Calculated properties

[DFT-PBEsol] Mo2N (11-20) surface (R-3m), 7.2 Å thick film: mean nearest-neighbor separation = 2.040 Å, film thickness (nucleus to nucleus) = 6.195 Å, shortest interatomic distance = 1.941 Å
[DFT (LDA)] PtCuSn2, (10-10) film, thickness of about 11 Å, with substitution of the outermost Sn by Si: mean nearest-neighbor separation = 2.525 Å, thickness between the outermost atoms = 7.951 Å, distance from a substituted site to the nearest host atom in the film = 2.384 Å
[DFT-PBEsol] Sc3CoC4 (100) surface (Immm), 8.5 Å thick film: mean nearest-neighbor separation = 1.828 Å, film thickness (nucleus to nucleus) = 6.733 Å, shortest interatomic distance = 1.350 Å
[DFT-PBE] Ti3CN2 (10-10) surface (P-3m1), 10.5 Å thick film: mean nearest-neighbor separation = 2.021 Å, film thickness (nucleus to nucleus) = 9.221 Å, shortest interatomic distance = 1.893 Å
[PBE+D3(BJ)] Sn2S3Se (Cm), sheet, 1-layer: mean nearest-neighbor separation = 2.606 Å, thickness between the outermost atoms = 3.118 Å, cell parameter a = 3.705 Å, b lattice parameter = 6.408 Å
[DFT-PBEsol] Cu2GeTe3 (100) surface (Imm2), 8.5 Å thick film: mean nearest-neighbor separation = 2.531 Å, film thickness (nucleus to nucleus) = 6.945 Å, shortest interatomic distance = 2.487 Å
[DFT-PBE] CsCl, (001) film, thickness of about 11 Å, with substitution of the outermost Cs by Ag: mean nearest-neighbor separation = 2.913 Å, thickness between the outermost atoms = 6.374 Å, distance from a substituted site to the nearest host atom in the film = 2.639 Å
[DFT-PBEsol] RbC2N3, (100) film, thickness of about 9 Å, with substitution of the outermost N by P: mean nearest-neighbor separation = 1.561 Å, thickness between the outermost atoms = 8.649 Å, distance from a substituted site to the nearest host atom in the film = 1.584 Å
[DFT-PBE] orthorhombic Cu2GeSe3 (010) surface, 5.9 Å thick film: mean nearest-neighbor separation = 2.370 Å, film thickness (nucleus to nucleus) = 4.171 Å, shortest interatomic distance = 2.365 Å
[DFT-PBEsol] WIrO4 (010) surface (Cmmm), 13.4 Å thick film: mean nearest-neighbor separation = 1.956 Å, film thickness (nucleus to nucleus) = 12.53 Å, shortest interatomic distance = 1.909 Å
[DFT-PBE] IrCoSi2 (001) surface (P21), 18.5 Å thick film: mean nearest-neighbor separation = 2.366 Å, film thickness (nucleus to nucleus) = 16.82 Å, shortest interatomic distance = 2.298 Å
[DFT-PBEsol] Ta2C, (10-10) film, thickness of about 8 Å, with substitution of the outermost Ta by Nb: mean nearest-neighbor separation = 2.136 Å, thickness between the outermost atoms = 6.695 Å, distance from a substituted site to the nearest host atom in the film = 2.091 Å